Computed values

| crystal | system | functional | remark | result |
|---|---|---|---|---|
| hydrogen interstitial defect in amorphous In-Ga-Zn oxide of metal composition In:Ga:Zn = 3:1:1 | mean value over the sites | HSE06 | a learned potential made the glass; not checked against measurements; in r2SCAN it would probably ionise first at some sites | lowest elementary-step migration energy of metal-bound H to another metal, charge -1 0.75 eV |
| non-crystalline SiO2 with 4.1 surface OH groups per square nanometer | reaction O-H* + Ru(tmm)(CO)3 → O-Ru(CO)3(tmm·H)* (Ru(tmm)(CO)3 = tricarbonyl(trimethylenemethane)ruthenium) at a full inhibitor layer of trimethoxy(propyl)silane (bound by Si(nPr)(OMe)3 + H* → SiC5H13O2* + CH4O; 2.8 per nm²), supercell area 1.45 nm², p_gas = 10 Pa | transition-state theory on ωB97M-V//r²SCAN+rVV10 | not checked against measurements; an upper limit; from a constrained structure, not a true saddle; one patch of a glass that a learned potential made; the final products' energy is unknown; the slab has a lower form; the true top may be higher; with estimated vibrations | base-10 logarithm of the per-site net rate in s⁻¹ at 150 °C, assuming no competing reactions -20.6; base-10 logarithm of the per-site net rate in s⁻¹ at 250 °C, assuming no competing reactions -17.0; base-10 logarithm of the per-site net rate in s⁻¹ at 350 °C, assuming no competing reactions -14.5 |
| amorphous In-Ga-Zn-O (In:Ga:Zn = 10:1:1) | Ga atom (bonded to 5 O at 1.83 to 2.11 Å), no defects, quench #2 | LAK on r²SCAN geometries | such values missed their lab check; a learned potential made the glass | C_Q (e²qQ/h) of ⁷¹Ga 16.6 MHz |
| 2H-MoSe2 (P63/mmc) with Br on 6.25% of the Se sites (2.0×10²¹ cm⁻³) | bulk layered crystal, periodic array of neutral dopants, at the undoped r2SCAN+rVV10 lattice, no spin-orbit coupling | LAK on r²SCAN+rVV10 geometries | not checked against measurements; its carriers are neither clearly free nor bound | magnetic moment per impurity atom 0.97 μ_B; local magnetization on Br 0.04 μ_B; magnetic moment μ_NN on the neighbors of Br 1.2 μ_B |
| initially bare InP(110), after adsorbing 12.2 F per nm² | reaction 1/2 F2(g) → F(surface), 1.47 nm² cell | rev-vdW-DF2//r²SCAN+rVV10 | r2SCAN+rVV10 missed its lab check on metals; a rebuilt layer, which a real surface needn't reach | average ΔE of reaction over the coverage range from zero to the present coverage -3.29 eV; interval-averaged reaction energy (coverage from 10.9/nm² to the current coverage) -3.28 eV |
| amorphous In-Ga-Zn oxide (In:Ga:Zn = 3:2:1) | O atom (bonded to 4 In; 3.18 Å from the defect) at interstitial H (charge +1; as a hydroxyl; nearest metals In at 2.4 Å, In at 2.6 Å, Ga at 2.6 Å, Ga at 2.6 Å and Zn at 2.7 Å) | HSE06 on r²SCAN geometries | such values missed their lab check; a learned potential made the glass; the sign means little, as η is near 1 | C_Q(¹⁷O) -2.27 MHz |
| hydroxylated monoclinic HfO2(-111) surface (2.3 terminal OH/nm², 2.3 bridging OH/nm²) | C atom (bonded to 2 O, and to O and Hf of the surface) of intact adsorbed CO2, 0.76 nm⁻² coverage | r²SCAN ΔSCF on r²SCAN+rVV10 geometries | not checked against measurements; at best metastable, as a reacted form is lower; less sure, as electrons probably drifted into a level that the hole pulls down | C 1s core-level shift with respect to C bound to 2 O atoms in gaseous CO2 -2.83 eV; final-state contribution to the C 1s core-level shift relative to C bonded to 2 O in gas-phase CO2 -2.87 eV |
| isolated system of one neutral nitrogen atom and one neutral germanium atom | classical trajectories on the repulsive branch of the lowest potential curve found, at the stated c.m. energy | scalar-relativistic MP2 | not checked against measurements | momentum transfer cross-section σ_mt at a collision energy of 100 eV 2.31 Å²; momentum transfer cross-section σ_mt at a collision energy of 300 eV 1.29 Å²; momentum transfer cross-section σ_mt at a collision energy of 1000 eV 0.607 Å²; momentum transfer cross-section σ_mt at a collision energy of 3000 eV 0.266 Å² |
| the gas-phase dissociative electron attachment e⁻ + Ti(NMe2)(OH)2 → Ti(NMe2)(OH) + OH⁻ | - | ωB97M-V//ωB97X-D3(BJ) | not checked against measurements | thermochemical threshold at 0 K 3.56 eV |
| gas-phase reaction WOF4 → WOF3 + F | - | PBE0-D3(BJ) | - | interatomic distance from tungsten to the fluorine atom of the leaving ligand in the reactant 1.843 Å; overall Wiberg-Mayer bond order between the leaving ligand and the rest of the complex 0.77; relaxed force constant (1/compliance constant) of the scissile bond 486 N/m; q_Bader(LG), reactant (LG = leaving group) -0.62 e; non-ZPE-corrected dissociation energy to fragments in their unrelaxed geometries 599 kJ mol⁻¹ |
| tetragonal (P42/nmc) Hf0.5Zr0.5O2 with Er on 6.25% of the cation sites and compensating vacancies on 1.56% of the O sites | clamped to the polar phase's (111) plane at 0% biaxial strain, in its own lowest orientation, one quasi-random Hf15Zr15Er2O63 cell | r2SCAN | the same calculation in r2SCAN+rVV10 missed its lab check | orientationally averaged static dielectric constant, clamped cell 45.8; clamped out-of-plane static dielectric constant, with the fourfold axis tilted about 55° from the normal 42.8; minimum principal static dielectric constant (clamped, constant strain) 20.2; middle eigenvalue of the static dielectric tensor at fixed strain 56.6; largest principal static dielectric constant at fixed strain 60.6 |
| hydroxylated monoclinic ZrO2(-111), with 4.5 bridging OH per nm² | reaction O-H* + Hf(NMe2)4 → O-Hf(NMe2)3* + HNMe2 (Hf(NMe2)4 = tetrakis(dimethylamido)hafnium) at a full inhibitor layer of (dimethylamino)trimethylsilane (bound by SiMe3(NMe2) + H* → SiC3H9* + C2H7N; 3.0 per nm²), less one molecule per cell,, 1.33 nm² cell, gas at 10 Pa | transition-state theory on r²SCAN+rVV10 | not checked against measurements; with estimated vibrations | base-10 logarithm of the per-site net rate in s⁻¹ at 150 °C, assuming no competing reactions -1.5; base-10 logarithm of the per-site net rate in s⁻¹ at 250 °C, assuming no competing reactions -2.4; base-10 logarithm of the per-site net rate in s⁻¹ at 350 °C, assuming no competing reactions -3.0 |
| gas-phase reaction Pt(C2H4)(CO)3 → Pt(CO)3 + C2H4 | - | PBE0-D3(BJ) | not checked against measurements | bond dissociation enthalpy at 298 K 32.7 kJ mol⁻¹; molar reaction entropy Δ_rS_m at 298 K and 1 bar 138 J/(mol K) |
| AlBrCl2 adsorbed on Al-terminated Al3Ta(110) | - | detailed balance with unit sticking on optB88-vdW//rev-vdW-DF2 | the same calculation in rev-vdW-DF2 missed its lab check on binding energies | log10 of the rate constant for desorption in s⁻¹ at 200 °C -7.1; log10 of the rate constant for desorption in s⁻¹ at 300 °C -2.9; log10 of the rate constant for desorption in s⁻¹ at 400 °C 0.0 |
| atomic O adlayer on Si-terminated tetragonal WSi2(112) | simulation cell of 1.24 nm² in the surface plane | rev-vdW-DF2 | not checked against measurements | integral formation energy per adsorbate at 0.8 nm⁻², referred to gaseous O2 -3.38 eV |
| isolated Cu adatom on Mo(110) with 25% Co in the top layer | - | PBEsol | the added element's arrangement is assumed | shortest interatomic distance to Mo at the top of the lowest hopping barrier 2.45 Å; Δz from the clean surface's topmost atom, at the saddle point of the hop with the lowest activation energy 2.00 Å; Bader charge at the saddle point for the most favorable hop -0.22 e; magnitude of the adatom's Hirshfeld magnetic moment (spin only) at the easiest hop's transition state 0.00 μ_B |